DFT results

## free-standing rutile (P42/mnm) SnO$_2$(110) slab with 6 cation layers, (2×1) slab cell, clean, 2 N-for-O substitution and 1 V_O per 43 Å² surface unit cell, dopants in the subsurface cation layer (second from the surface)
LDA on r2SCAN+rVV10 geometries results
remark: the same calculation in r2SCAN+rVV10 missed its lab check
dopant segregation energy ΔE$_{seg}$ from the middle of the film (negative when favoured): -0.131 eV per N

## a free-standing (110) film of 6 cation layers cut from rutile (P42/mnm) TiO2, 2×1 cell, bare, doped with 1 N for O and 1 F for O per 38 Å² cell, dopants in the second cation layer
PBEsol on r2SCAN+rVV10 geometries results
remark: the same calculation in r2SCAN+rVV10 missed its lab check
dopant segregation energy ΔE$_{seg}$ from the middle of the film (negative when favoured): 0.051 eV per N